double perovskite La2MgRhO6
functional: DFT-r2SCAN
elongation of the equilibrium shape: 1.03
flatness of the equilibrium shape: 1.03
mean surface energy of the equilibrium shape: 1.411 J/m²
formation energy of a 5 nm particle: -2.656 eV per atom
sphericity of the equilibrium shape: 0.94

AuGeTe (Pmn21, No. 31)
functional: r²SCAN+rVV10
elongation of the equilibrium shape: 1.15
flatness of the equilibrium shape: 2.967
share of the equilibrium shape on its main form of face: 57 %
mean surface energy of the equilibrium shape: 0.40 J/m²
formation energy of a 5 nm particle: 0.084 eV per atom
sphericity of the equilibrium shape: 0.76